{"compound": "the reaction CH3C* → CH2C* + H* on Sc/Si-terminated ScSi(010) (axes c < a < b)", "method": "RPBE//rev-vdW-DF2", "forward activation barrier from the adsorbed reactant [eV]": 0.87}
{"compound": "Rh(CH2CHCH2)(CO)(ads) → Rh(CH2CHCH2)(ads) + CO(ads) on Rh(111)", "method": "rev-vdW-DF2", "remark": "this method missed its lab check; an earlier saddle may be higher", "forward activation barrier from the adsorbed reactant [eV]": 0.19}
{"compound": "surface reaction CHCHCHC_ads → CCHCHC_ads + H_ads on TiN(100), N/Ti termination", "method": "r²SCAN+rVV10//rev-vdW-DF2", "remark": "the same calculation in rev-vdW-DF2 missed its lab check", "forward activation barrier from the adsorbed reactant [eV]": 1.48}
{"compound": "reaction dmap* → CH3N(CH2)CH2CH(CH3)O* + H* on Ni-terminated δ-Ni2Si(100) (axes b < a < c)", "system": "dmap: 1-dimethylamino-2-propoxide", "method": "rev-vdW-DF2", "remark": "this method missed its lab check", "forward activation barrier from the adsorbed reactant [eV]": 1.04}
{"compound": "dissociation of adsorbed AlH(acac) into adsorbed AlH and adsorbed acetylacetonate on the (111) surface of Cu", "system": "acac: acetylacetonate", "method": "rev-vdW-DF2", "remark": "this method missed its lab check", "forward activation barrier from the adsorbed reactant [eV]": 2.09}
{"compound": "reaction SiCH3* → CH3* + Si* on Si-terminated hexagonal MoSi2(10-11)", "method": "RPBE//rev-vdW-DF2", "forward activation barrier from the adsorbed reactant [eV]": 1.57}
{"compound": "the reaction Cu(cyclo[CH2CH2CHCHCH2CHCHCH])* → Cu* + cyclo[CH2CH2CHCHCH2CHCHCH]* on Al-terminated θ-CuAl2(001)", "method": "rev-vdW-DF2", "remark": "this method missed its lab check; the saddle has no imaginary mode on a rigid slab; the surface itself rearranges", "forward activation barrier from the adsorbed reactant [eV]": 0.53}
{"compound": "reaction RuCp(CO)* → Ru(Cp)* + CO* on Ru(10-15)", "method": "r²SCAN+rVV10//rev-vdW-DF2", "remark": "the same calculation in rev-vdW-DF2 missed its lab check", "forward activation barrier from the adsorbed reactant [eV]": 0.28}
{"compound": "the reaction NbCp(CO)4* → Nb(cyclo[CCHCHCHCH])(CO)4* + H* on Si-terminated NbSi2(10-12) precovered with 15.6 Nb per nm²", "system": "2.05 nm² cell", "method": "optB88-vdW//rev-vdW-DF2", "remark": "the same calculation in rev-vdW-DF2 missed its lab check on clean surfaces' barriers; the surface itself rearranges; it may split as it lands; the barrier may be too high, as the path starts above the reactants' lowest state", "forward activation barrier from the adsorbed reactant [eV]": 2.08}
{"compound": "the reaction cyclo[CCH2CH(O)CHCHCH]* → cyclo[CCHCH(O)CHCHCH]* + H* on Mo(110)", "method": "r²SCAN+rVV10//rev-vdW-DF2", "remark": "the same calculation in rev-vdW-DF2 missed its lab check", "forward activation barrier from the adsorbed reactant [eV]": 0.51}
{"compound": "reaction Si(CH3)(OC(CH3)(CHC(CH3)(O)))* → acac* + SiCH3* on Ir(111)", "system": "acac: acetylacetonate", "method": "optB88-vdW//rev-vdW-DF2", "remark": "the same calculation in rev-vdW-DF2 missed its lab check", "forward activation barrier from the adsorbed reactant [eV]": 0.63}
{"compound": "reaction C2H4* → 2 CH2* on Si-terminated C49-TiSi2(021) (axes a < c < b)", "method": "rev-vdW-DF2", "remark": "this method missed its lab check", "forward activation barrier from the adsorbed reactant [eV]": 0.77, "E_TS relative to the gas-phase reactant [eV]": -0.41}
{"compound": "F atom transfer from adsorbed AlH(CH3)2F to the Al-terminated Al3Ti(110) surface, leaving AlH(CH3)2*", "method": "RPBE//rev-vdW-DF2", "forward activation barrier from the adsorbed reactant [eV]": 0.71}
{"compound": "CH3CH(CH3)C(CH3)CH3_ads → CH3C(CH3)C(CH3)CH3_ads + H_ads step on the Ru/Si-terminated surface of CsCl-type RuSi(110)", "method": "rev-vdW-DF2", "remark": "this method missed its lab check", "forward activation barrier from the adsorbed reactant [eV]": 0.32}
{"compound": "Ti(CH3)Cl3* ⟶ Ti(CH3)Cl2* + Cl* at the Al-terminated (110) facet of γ-phase TiAl", "method": "RPBE//rev-vdW-DF2", "forward activation barrier from the adsorbed reactant [eV]": 0.42, "E_TS relative to the gas-phase reactant [eV]": -0.71}
{"compound": "the reaction CHC* → CH* + C* on Al-terminated RuAl(100)", "method": "RPBE//rev-vdW-DF2", "forward activation barrier from the adsorbed reactant [eV]": 1.80}
{"compound": "dissociation of adsorbed CCHCHC into 2 adsorbed CHC on the Al/Ir-terminated IrAl(110) surface", "method": "RPBE//rev-vdW-DF2", "forward activation barrier from the adsorbed reactant [eV]": 1.90}
{"compound": "the reaction AlH3(N(CH3)3)* → AlH2(N(CH3)3)* + H* on Al/Co-terminated CoAl(110)", "method": "rev-vdW-DF2", "remark": "this method missed its lab check; it probably has a faster way to split", "forward activation barrier from the adsorbed reactant [eV]": 0.04, "E_TS relative to the gas-phase reactant [eV]": -3.40}
{"compound": "N atom transfer from adsorbed CH3N to the Si-terminated CoSi2(111) surface, leaving CH3*", "method": "RPBE//rev-vdW-DF2", "remark": "the surface itself rearranges", "forward activation barrier from the adsorbed reactant [eV]": 2.45}
{"compound": "elementary step CH3OH* → CH2OH* + H* on the N-terminated (10-11) surface of ε-phase TaN", "method": "RPBE//rev-vdW-DF2", "forward activation barrier from the adsorbed reactant [eV]": 0.99, "E_TS relative to the gas-phase reactant [eV]": 0.13}
{"compound": "reaction CH2NH(a) → CH2N(a) + H(a) on RhSi(011) in the MnP structure with Si termination (axes b < a < c)", "method": "rev-vdW-DF2", "remark": "this method missed its lab check", "forward activation barrier from the adsorbed reactant [eV]": 1.04, "E_TS relative to the gas-phase reactant [eV]": -0.46}
{"compound": "BH2Cl* → BHCl* + H* on W(110)", "method": "RPBE//rev-vdW-DF2", "forward activation barrier from the adsorbed reactant [eV]": 0.44, "E_TS relative to the gas-phase reactant [eV]": -1.69}
{"compound": "reaction Al(dmap)Cl2* → Al(dmap)Cl* + Cl* on Al/Ni-terminated NiAl(110)", "system": "dmap: 1-dimethylamino-2-propoxide", "method": "optB88-vdW//rev-vdW-DF2", "remark": "the same calculation in rev-vdW-DF2 missed its lab check; an adsorbate has partly split; the saddle has no imaginary mode on a rigid slab; the top lies below the separated reactants or products", "forward activation barrier from the adsorbed reactant [eV]": 0.06}
{"compound": "Ir(C2H4)2* → Ir(C2H4)* + C2H4* on Si-terminated IrSi(011) (b < a < c)", "method": "r²SCAN+rVV10//rev-vdW-DF2", "remark": "the same calculation in rev-vdW-DF2 missed its lab check; only an estimate, as no saddle converged", "forward activation barrier from the adsorbed reactant [eV]": 1.45}
{"compound": "scission of a ring bond in cyclo[CH(O)CHCHCHCH]*, yielding CHCHCHCHCHO*, on Co(0001)", "method": "rev-vdW-DF2", "remark": "this method missed its lab check", "forward activation barrier from the adsorbed reactant [eV]": 0.43}
{"compound": "bond scission in HCN* yielding CH* + N* on Si-terminated HfSi(210) (axes chosen so that b < c < a)", "method": "optB88-vdW//rev-vdW-DF2", "remark": "the same calculation in rev-vdW-DF2 missed its lab check", "forward activation barrier from the adsorbed reactant [eV]": 0.70, "E_TS relative to the gas-phase reactant [eV]": -0.98}
{"compound": "surface reaction N(CH3)2(ads) → CH3NCH2(ads) + H(ads) on the Mo/N-terminated (001) plane of β-Mo2N", "method": "r²SCAN+rVV10//rev-vdW-DF2", "remark": "the same calculation in rev-vdW-DF2 missed its lab check", "forward activation barrier from the adsorbed reactant [eV]": 0.54}
{"compound": "F atom transfer from adsorbed SiH3F to the Si-terminated TaSi2(10-12) surface, leaving SiH3*", "method": "rev-vdW-DF2", "remark": "this method missed its lab check", "forward activation barrier from the adsorbed reactant [eV]": 0.49, "E_TS relative to the gas-phase reactant [eV]": -0.49}
{"compound": "loss of one O atom from adsorbed WO2 to the surface, forming WO* and O*, on Si-terminated WSi2(112) in the tetragonal phase", "method": "RPBE//rev-vdW-DF2", "remark": "the surface itself rearranges", "forward activation barrier from the adsorbed reactant [eV]": 1.36}
{"compound": "surface reaction SiCl2N(CH3)2_ads → N(CH3)2_ads + SiCl2_ads at the Co/Si-terminated (100) surface of CoSi", "method": "rev-vdW-DF2", "remark": "this method missed its lab check", "forward activation barrier from the adsorbed reactant [eV]": 0.84}
{"compound": "CH2CCHC* → CHCCHC* + H* on Ni(111)", "method": "optB88-vdW//rev-vdW-DF2", "remark": "the same calculation in rev-vdW-DF2 missed its lab check", "forward activation barrier from the adsorbed reactant [eV]": 0.73}
{"compound": "Br atom transfer from adsorbed SiBrI2 to the Si-terminated Mo3Si(110) surface, leaving SiI2*", "method": "RPBE//rev-vdW-DF2", "forward activation barrier from the adsorbed reactant [eV]": 0.42}